Calculated properties

We ran transition-state theory on HSE06-D3(BJ)//r2SCAN+rVV10 with a CCSD(T) cluster correction on the reaction O-MoCl3(OH)* + H2O → O-MoCl2(OH)2* + HCl (co-reactant's ligand exchange; following O-H* + MoCl5 → O-MoCl4* + HCl and then O-MoCl4* + H2O → O-MoCl3(OH)* + HCl; the grafted Mo is bonded to one O of the surface) on hydroxylated α-cristobalite SiO2(101) with 4.9 single silanols per nm² (1.63 nm² cell) (remark: r2SCAN+rVV10 missed its lab check on barriers; the products lie above the transition state) and found that its log10(rate/s⁻¹) per free site from the gas at 1 Torr, 200 °C is 1.6, its log10(rate/s⁻¹) per free site from the gas at 1 Torr, 300 °C is 1.5, its log10(rate/s⁻¹) per free site from the gas at 1 Torr, 400 °C is 1.5, its log10 of the surface reaction rate constant in s⁻¹, starting from the adsorbed state, at 100 °C is -0.6, its log10 of the surface reaction rate constant in s⁻¹, starting from the adsorbed state, at 200 °C is 2.0 and its log10 of the surface reaction rate constant in s⁻¹, starting from the adsorbed state, at 300 °C is 3.7.